At the r²SCAN on HSE06 geometries level, the N-Se pair (N_{As}–Se_{As}) in GaAs (gallium arsenide) (charge 0, spin 1/2, about Cs symmetry, nucleus: As with 4 Ga at 2.44 to 2.50 Å, 2.5 Å from the atom with the most spin, mean of 2 alike) (remark: this charge is never the stable one; the cell is far too small for this state) shows a ⁷⁵As NQCC of 31.6 MHz and a net spin within the atom's Voronoi cell of 0.030 electrons.